{"compound": "CrF₆Rb₂", "space_group": "P-3m1, No. 164", "method": "GGA-PBE", "max. atomic moment [μB]": 1.59, "spontaneous magnetization [T]": 0.15, "ferromagnetic stabilization energy relative to the lowest competing magnetic order [meV per magnetic atom]": 0.0}
{"compound": "BaH₇KRu", "space_group": "P-42₁m, No. 113", "method": "r²SCAN", "ρ [g cm⁻³]": 3.34, "energy relative to competing phases [meV/atom]": -22, "cohesive energy Ec [eV/atom]": 3.00}
{"compound": "AlHfMn", "space_group": "Amm2, No. 38", "method": "PBEsol+DMFT at 600 K with a fixed double counting, paramagnetic", "band gap of the paramagnetic state from DMFT [eV]": 0.0, "maximum DMFT instantaneous local moment √⟨m_z²⟩ [μB]": 2.80, "largest long-lived local moment along one axis in paramagnetic DMFT [μB]": 2.2}
{"compound": "CoO₄Ta", "space_group": "I4₁md, No. 109", "system": "spin polarization neglected", "method": "r2SCAN+U", "E_form [eV/atom]": -2.3}
{"compound": "Ga₂Os", "space_group": "Fddd, No. 70", "method": "GGA-PBE", "theoretical lowest direct bandgap [eV]": 0.91}
{"compound": "MgN₄Ta₂Y", "space_group": "Pnnm, No. 58", "method": "r²SCAN", "total magnetic moment per atom [μ_B/atom]": 0.0}
{"compound": "Li₄O₄Ti", "space_group": "P-43m, No. 215", "method": "HSE", "theoretical Eg [eV]": 6.4}
{"compound": "KHgTl", "space_group": "P63/mmc", "method": "r²SCAN", "ρ [g cm⁻³]": 7.60, "cohesive energy Ec [eV/atom]": 1.33, "DOS at the Fermi level [per eV per atom]": 0.56}
{"compound": "C₂Mn₃N₄O", "space_group": "R-3m, No. 166", "method": "HSE", "theoretical lowest direct bandgap [eV]": 3.33}
{"compound": "Ti6RuCu3", "space_group": "P4mm", "method": "r2SCAN+rVV10", "E_form [eV/atom]": -0.2}
{"compound": "Br₁₂Se₂W₃", "space_group": "P-1, No. 2", "method": "r2SCAN+rVV10", "total magnetic moment per atom [μ_B/atom]": 0.0}
{"compound": "NbNi2Be2", "space_group": "I4/mmm", "method": "r²SCAN", "total magnetic moment per atom [μ_B/atom]": 0.0}
{"compound": "Mg₃PoSe₂", "space_group": "Cmc2₁, No. 36", "method": "DD-r2SCANH with spin-orbit coupling", "offset of the lowest direct gap above the band gap computed with DD-r²SCANH [eV]": 0.00}
{"compound": "Fe₃Li₃Mn₂O₈", "space_group": "Pc, No. 7", "method": "r²SCAN", "volume per atom [A^3/atom]": 11}
{"compound": "LiSmS2", "space_group": "P63mc", "method": "r²SCAN", "remark": "4f moments left out", "total magnetic moment per atom [μ_B/atom]": 0.0}
{"compound": "CsKPt", "space_group": "P6₃/mmc, No. 194", "method": "r2SCAN+rVV10", "modulus of rigidity [GPa]": 11, "Young's modulus of elasticity [GPa]": 28}